Simulation summary

- monoclinic HfO2 in P21/c, Ti on Hf's site next to interstitial H, net spin 0 μB at charge -1 and 1 μB at charge -2, in a metastable form at charge -1: r2SCAN (remark: one charge is never the lowest (negative U); the pair isn't bound at some charges; the host also self-traps holes; such energies were too low in their lab check) vertical transition energy for radiative hole capture, initial charge state -2 2.57 eV, E_abs for hole photoemission to the valence band from q = -1 (vertical) 4.42 eV
- 3C-silicon carbide in F-43m, no. 216, F on the C site (FC), M_tot = 0 μ_B at q = +3, M_tot = 1 μ_B at q = +2: DD-r2SCAN (remark: such values missed their lab check) vertical optical emission energy, conduction band to defect, charge +3 before capture 1.13 eV, optical ionization energy (vertical) for electron detrapping from charge +2 1.53 eV, vertical transition energy for radiative hole capture, initial charge state +2 1.08 eV, E_abs for hole photoemission to the valence band from q = +3 (vertical) 1.47 eV